Cs2SiH6 in Fm-3m (+1% uniaxial strain along [001]) was studied in DFT-LDA (remark: doubtful), where its hole effective mass (harmonic mean over directions) equals 1.486 m₀.
Within r²SCAN, BaSr2Cd3O6 in C2 (remark: doubtful) is found to have a hole effective mass (harmonic mean over directions) of 2.852 m₀.
SrPbH2O2ClBr in P3m1 (+0.8% uniaxial strain along [11-20]) was studied in r²SCAN, where its hole effective mass (harmonic mean over directions) equals 1.848 m₀, its energy relative to the unstrained structure equals 0.135 meV per atom and its uniaxial stress σ (positive in tension) equals 0.341 GPa.
Within r2SCAN+rVV10, Mo2VReTe8 in Imm2 (+2% biaxial strain in the (010) plane) (remark: doubtful: the gap is so narrow that the bands may be inverted) is found to have a hole effective mass (harmonic mean over directions) of 1.343 m₀.
Sr2BaAsPO8 in R3m was studied in mBJ (remark: doubtful), where its hole effective mass (harmonic mean over directions) equals 3.561 m₀.
ilmenite-type magnesium metagermanate in R-3 (-1.5% uniaxial strain along [1-100]) was studied in DFT-LDA, where its hole effective mass (harmonic mean over directions) equals 1.596 m₀.
Within GGA-PBEsol, Li10Zn4O9 in P4_2/nmc (+1.5% biaxial strain in the (001) plane, other dimensions held) is found to have a hole effective mass (harmonic mean over directions) of 1.718 m₀, an energy relative to the unstrained structure of 3.065 meV per atom and an average in-plane stress (σxx + σyy)/2 (tensile > 0) of 3.380 GPa.
K2InAsI6 in R3 was studied in r²SCAN, where its hole effective mass (harmonic mean over directions) equals 0.064 m₀.
Within GGA-PBEsol, CuAgPO3 in Pc (remark: doubtful) is found to have a hole effective mass (harmonic mean over directions) of 1.862 m₀.
C10H20MgO12 in P-1 (at 0.5 GPa) was studied in DFT-LDA (remark: doubtful), where its hole effective mass (harmonic mean over directions) equals 4.091 m₀.
Within DFT-LDA, SrPbBi4O8 in Cm (remark: doubtful) is found to have a hole effective mass (harmonic mean over directions) of 3.759 m₀.
Within AM05, ZrSiO4 (zirconium silicate) in Cmmm is found to have a hole effective mass (harmonic mean over directions) of 1.651 m₀.